Simulation summary

Ru(0001), with a quarter layer of O in hcp hollows (2×2), surface Ru atom (bonded to O and 9 Ru, and to 2 C of the adsorbate; 1.1 Å below the adsorbate-free surface's top heavy atom) beside intact adsorbed C2H2, coverage 0.99 per nm²
functional: r²SCAN on r²SCAN+rVV10 geometries
net Bader charge of the ruthenium atom in the ground state: 0.36 e
QTAIM charge of Ru in the presence of the core hole, including the hole's charge: 0.02 e